{"compound": "antifluorite Ir2P", "system": "substitutional Sb impurity at the P site (Sb_P), substituted fraction x = 1/8", "method": "r2SCAN", "density of states N(E) averaged over approximately E_F ± 0.4 eV [states/eV per atom]": 0.320}
{"compound": "intermetallic Na3Bi", "system": "(110)-oriented film, thickness t ≈ 13 Å", "method": "r2SCAN+D4", "electron affinity χ [eV]": 3.43}
{"compound": "InAlSb2 (indium aluminum antimonide)", "space_group": "No. 115", "system": "neutral vacancy on the Al sublattice (V_Al), 32-atom cell, chemical potentials of the pure elements", "method": "PBE+D3(BJ)", "remark": "doubtful: it includes the strain energy of another functional's geometry", "E_form [eV]": 1.37}
{"compound": "TaN (tantalum nitride)", "space_group": "No. 189", "system": "neutral vacancy on the Ta sublattice (V_Ta) (3-fold site), simulation box of 36 atoms", "method": "PBE", "average outward breathing displacement of the defect's nearest neighbours [angstrom]": 0.036, "maximum displacement of a host atom from its unrelaxed position [angstrom]": 0.036}